harmonic transition-state theory on RPBE//rev-vdW-DF2 run on H atom transfer from adsorbed CH₃CCH to the Si-terminated (112) surface of tetragonal MoSi₂, leaving CH₃CC* finished: log10 kf(200 °C) in s⁻¹ = 4.3, log10 kf(300 °C) in s⁻¹ = 5.9, log10 kf(400 °C) in s⁻¹ = 7.0, reactive sticking coefficient at 300 °C (log10) = -1.6
HISS run on 4H-SiC (P63mc), interstitial Si, net spin 1 μB at charge +3 and 0 μB at charge +2 (remark: one charge is never the lowest (negative U); such values missed their lab check) finished: E(q = +3, Req of q = +2) − E(q = +3, Req of q = +3) = 0.42 eV, S (q = +3, from the q = +2 geometry) = 5.1, accepting-mode phonon energy ħΩ for charge state +3, along the +3/+2 configuration coordinate = 75 meV, E(q = +2, Req of q = +3) − E(q = +2, Req of q = +2) = 0.39 eV, S (q = +2, from the q = +3 geometry) = 4.8, accepting-mode phonon energy ħΩ for charge state +2, along the +3/+2 configuration coordinate = 74 meV
B2GP-PLYP-D3(BJ)//ωB97X-D3(BJ) run on gas-phase dissociative electron attachment e⁻ + HCOOMe → OCH3⁻ + HCO, parent molecule: methyl formate (remark: not checked against measurements) finished: thermochemical threshold Eth(0 K) = 2.69 eV
transition-state theory with Eckart tunneling on r2SCAN-D4//ωB97X-D3(BJ) run on gas-phase ligand-exchange reaction GeCl₄ + Al(C₂H₅)₃ → GeCl₃CH₂CH₃ + Al(C₂H₅)₂Cl (remark: not checked against measurements) finished: log10(k∞/cm³ molecule⁻¹ s⁻¹) at 100 °C = -21.6, log10(k∞/cm³ molecule⁻¹ s⁻¹) at 200 °C = -20.4, log10(k∞/cm³ molecule⁻¹ s⁻¹) at 300 °C = -19.5, log10(k∞/cm³ molecule⁻¹ s⁻¹) at 400 °C = -18.9
ωB97M(2)//PBE0-D3(BJ) run on gas-phase reaction MoOBr3 + NH3 → MoOBr2(NH2) + HBr (remark: not checked against measurements; the barrier from the reactants' complex may be much higher) finished: enthalpy of activation, ΔH‡, at T = 298 K for a single step, with separated reactants as the zero of enthalpy = 54.3 kJ/mol
r2SCAN-D4//ωB97X-D3(BJ) run on the gas-phase dissociative ionization e⁻ + SnCl3(SMe) → SnCl3 + SMe⁺ + 2 e⁻ (remark: not checked against measurements) finished: thermochemical threshold Eth(0 K) = 11.65 eV
B2GP-PLYP-D3(BJ)//ωB97X-D3(BJ) run on gaseous SiMe(NH2), name: amido(methyl)silicon (remark: not checked against measurements) finished: IP_vert = 8.26 eV, adiabatic IP = 7.81 eV
r2SCAN+rVV10 run on HCl adsorbed on hydroxylated β-Ga₂O₃(010) with 5.8 terminal OH and 5.8 bridging OH per nm², coverage 0.73 per nm², reacted: split into Cl (on Ga) and H (on O), 1 Cl-H bond opened (remark: not checked against measurements; other products may be lower) finished: adsorption energy of the reacted state relative to the gas-phase molecule (negative if exothermic) = -1.44 eV
HSE06 ΔSCF on r2SCAN geometries run on amorphous InGaZnO4 (cooled at 270 K/ps), Zn atom (neighbours O at 1.96, 2.10, 2.17 and 2.19 Å; H at 1.65 Å; nearest metal Ga at 2.84 Å; 1.65 Å from the defect) at interstitial H (charge -1; as H on metal; nearest metals Zn at 1.6 Å, In at 1.9 Å, Zn at 2.9 Å, In at 3.1 Å and Ga at 3.2 Å) (remark: not checked against measurements; a learned potential made the glass; usually not the lowest form at this charge; without the cell's charged background, about 0.2 eV higher per unit of positive charge) finished: core-electron binding energy shift ΔCEBE of Zn 2p from the Zn mean in the defect-free film = 0.21 eV
scalar-relativistic r2SCAN run on isolated system of one neutral neon atom and one neutral gallium atom, lowest electronic state found finished: highest occupied molecular orbital (HOMO) energy at r = 0.45 Å = -3.58 eV, highest occupied molecular orbital (HOMO) energy at r = 0.5 Å = -4.10 eV, highest occupied molecular orbital (HOMO) energy at r = 0.6 Å = -4.02 eV, highest occupied molecular orbital (HOMO) energy at r = 0.7 Å = -3.49 eV, highest occupied molecular orbital (HOMO) energy at r = 0.8 Å = -3.67 eV, highest occupied molecular orbital (HOMO) energy at r = 0.9 Å = -3.14 eV
binary-encounter-Bethe (BEB) theory on Hartree-Fock orbitals with an ωB97M-V threshold run on gaseous Hf(EtCp), name: (ethylcyclopentadienyl)hafnium (remark: not checked against measurements; its ionization threshold is unsure; Hartree-Fock's electronic state may differ from DFT's) finished: total electron-impact ionization cross section at 50 eV = 21.2 Å², total electron-impact ionization cross section at 70 eV = 21.7 Å², total electron-impact ionization cross section at 100 eV = 20.6 Å², total electron-impact ionization cross section at 200 eV = 15.9 Å², total electron-impact ionization cross section at 500 eV = 9.20 Å², total electron-impact ionization cross section at 1000 eV = 5.55 Å²
LAK on r2SCAN geometries run on amorphous ternary oxide containing indium and gallium in a mole ratio of 1 to 1, In atom (bonded to 5 O at 2.03 to 2.21 Å), defect-free, quenched sample 1 (remark: such values missed their lab check, which had only other elements; a learned potential made the glass) finished: C_Q (e²qQ/h) of ¹¹⁵In = 260 MHz
r2SCAN+rVV10 run on LaCl₃(101̄0) surface, top La atom (originally bonded to 8 Cl) carrying 2 py (py = pyridine), 1.96 nm² cell (remark: a state may be metastable) finished: Bader charge of the La atom = 2.19 e, combined Bader charge of the ligands = 0.12 e, displacement of the La atom away from the surface = 0.72 Å, d_min(La–surface) = 2.93 Å, number of bonds still linking the La atom to the surface = 7
HSE06 (relaxed in HSE06) run on substitutional nitrogen impurity (N_O) in an amorphous oxide of In and Zn in the atomic ratio 1:2, at an O site originally bonded to Zn at 1.95 Å, Zn at 2.03 Å, In at 2.12 Å, In at 2.51 Å (remark: a learned potential made the glass; not checked against measurements, and a related check on crystals missed; one site in one model; includes a lasting rearrangement of the glass) finished: trap depth Ec − Et (+1/0) = 0.58 eV, trap level Et − Ev (+1/−1) = 1.75 eV, trap level Et − Ev (+1/0) = 1.68 eV
DFT (r2SCAN) run on amorphous In-Ga-Zn oxide (In:Ga:Zn = 3:1:1), Zn atom (neighbours O at 1.88, 1.95 and 1.96 Å; H at 1.73 Å; nearest metal Zn at 2.89 Å; 1.73 Å from the defect) at an O vacancy holding one H (charge 0; as H on metal; the missing O was bonded to 3 In; nearest metals In at 1.9 Å, In at 2.1 Å, In at 2.5 Å, Zn at 2.6 Å and In at 3.6 Å) (remark: a learned potential made the glass; this form is never the stable one in HSE06) finished: site-projected s spin magnetisation (PAW sphere) = 0.002 electrons, α minus β p-electron population in the atom's PAW sphere = 0.006 electrons, d-orbital spin population in the atom's PAW sphere = 0.006 electrons
G0W0@r2SCAN + r2SCAN relaxation energies run on C-type yttria, S substituting for O (S_O) (remark: an unsure finite-size correction; the host's gap may be too narrow; not converged with the cell's size; not checked against measurements) finished: trap level Et − Ev (+6/+4) = 0.83 eV
HSE06 on r2SCAN+rVV10 geometries run on B1-phase AlN with Zn occupying 4.17% and V occupying 2.08% of cation sites, stress-free, one quasi-random Al45Zn2VN48 cell (remark: the same calculation in r2SCAN+rVV10 missed its lab check) finished: energy referenced to the wurtzite polymorph = 310.9 meV per formula unit
DFT (r2SCAN) run on a-In–Ga–Zn–O with cation ratio In:Ga:Zn = 1:1:2, O atom (neighbours Zn at 1.99 Å (which has 4 O), In at 2.07 Å (4 O), In at 2.17 Å (6 O); 2.83 Å from the defect) at an O vacancy (charge +1; the missing O was bonded to 2 In and 1 Ga; nearest metals In at 2.1 Å, Ga at 2.5 Å, In at 2.6 Å, Zn at 3.1 Å and In at 4.0 Å) (remark: not checked against measurements; a learned potential made the glass; this form is never the stable one in HSE06) finished: ¹⁷O a_iso = -45.2 MHz, principal value of A(¹⁷O) with the smallest magnitude = -33.6 MHz, ¹⁷O HFC tensor principal value of intermediate magnitude = -34.8 MHz, ¹⁷O hyperfine principal value (largest in magnitude) = -67.2 MHz
r2SCAN+rVV10 on rev-vdW-DF2 geometries run on bare (001)-oriented monoclinic HfO₂ surface, ordered monolayer of the thiol C6H6S (R-SH → RS* + H*, R = phenyl, H* on a surface anion) (remark: this kind of calculation missed its lab check; at one density or more, includes a rearrangement of the surface) finished: molecular surface concentration (2.53 or 3.79, whichever has the lower energy per molecule) = 2.53 molecules/nm²
B2GP-PLYP-D3(BJ)//ωB97X-D3(BJ) run on cleavage of the NO₂–H bond in gas-phase HONO, parent molecule: nitrous acid (remark: not checked against measurements) finished: bond dissociation energy at 0 K = 3.08 eV
PBE0-D3(BJ)/SMD//B3LYP-D4 with no outer waters run on aqueous conversion of [Fe(HCO3)(OH)(H2O)4]⁺ (octahedral, sextet, ligand bound by 1 O, protonated at O) to [Fe(HCO3)(OH)(H2O)3]⁺ (octahedral, sextet, ligand bound by 2 O, protonated at O), balanced by liquid water; ligand, in any protonation state: carbonate (remark: not checked against measurements) finished: ΔG° at 25 °C = 5.4 kJ/mol
DFT-PBEsol run on polar orthorhombic (Pca21) HfO2 with Al on 6.25% of the cation sites, compensating vacancies on 1.56% of the O sites and uncompensated vacancies on 3.12% of the O sites, stress-free, one quasi-random Hf30Al2O61 cell (remark: not checked against measurements) finished: mean static relative permittivity at constant strain = 22.7, mean high-frequency relative permittivity = 5.52, static relative permittivity εr along the long axis a at constant strain = 20.1, static relative permittivity εr along the b axis at constant strain = 24.4, static relative permittivity εr along the polar c-axis at constant strain = 23.4
DFT-PBEsol run on B1 MgO with 1 substitutional Be on the Mg sublattice per 16-formula-unit supercell, (001) film clamped to the lattice of TiN, space group Cm, pseudocubic axes a ≤ b, single domain at 0 K and fixed strain (remark: the same calculation in r2SCAN+rVV10 missed its lab check; r2SCAN+rVV10 misses the rise in permittivity seen in real (Be,Mg)O films) finished: avg. static dielectric constant κ = 10.5, zero-frequency dielectric constant for E ⊥ film plane = 10.3, static dielectric constant along a = 10.6, zero-frequency dielectric constant for E ∥ b = 10.6, c-axis static dielectric constant = 10.3
TASK on r2SCAN geometries run on germanium (space group Fd-3m) substitutionally doped with aluminum to 8.1×10²⁰ atoms/cm³ (1.85 atomic percent), periodic array of neutral dopants, at the undoped r2SCAN lattice, no spin-orbit coupling, conduction band edge taken at L (remark: the same calculation in HSE06 missed its lab check; the band edge that is followed isn't the host's outermost in this method) finished: calculated shift in band-gap energy when the undoped host is given as many holes, balanced by a uniform negative background charge = 0.010 eV